Computed values

Within r2SCAN+rVV10, the (110) facet of Li2Ti3O7 (lithium trititanate) (space group P21/m) is found to have an E_surf of 0.99 J/m2.
a (11-28)-oriented Ba2Zn2Sb2O surface (space group P63/mmc) was studied in r²SCAN, where its E_surf equals 0.69 J/m2.
The (170) surface of NbMoB (space group Cmcm) was studied in r²SCAN, where its E_surf equals 3.32 J/m2.
a (20-1)-oriented Th2CI3 surface (space group C2/m) was studied in r²SCAN, where its E_surf equals 0.03 J/m2.
The (130) surface of SrLu2O4 (space group Cmcm) was studied in r²SCAN, where its E_surf equals 1.00 J/m2.
The (001) surface of GeSiSe3 (space group C2/m) was studied in r2SCAN+rVV10, where its E_surf equals 0.14 J/m2.
Within r²SCAN, a (100)-oriented defect chalcopyrite manganese selenogallate surface is found to have an E_surf of 0.54 J/m2.
Within r²SCAN, a (10-1)-oriented Sc6SbSe4 surface (space group C2/m) is found to have an E_surf of 0.52 J/m2.